First-principles data

r²SCAN+rVV10 predicts that rhombohedral BiInS2(10-14) (R-3m, no. 166) (remark: perhaps lowered by a distortion) has a surface energy per unit area of 0.35 J/m^2.
r²SCAN+rVV10 gives orthorhombic WCd11As24 (C222, no. 21) (remark: the magnetic order is undecided) a net magnetic moment μ of 0.06 Bohr magnetons per atom.
r2SCAN predicts that monoclinic MgSc5N6(10-1) (C2/m, no. 12) has a WF of 4.56 eV.
RPBE predicts that orthorhombic Rh6AuIn5 (Cmmm, no. 65) has a DFT (RPBE) adsorption energy for O* of 1.195 eV, an energy of adsorption of OOH (GGA-RPBE) of 3.72 eV and an O adsorption energy minus OOH adsorption energy (RPBE) of -2.53 eV.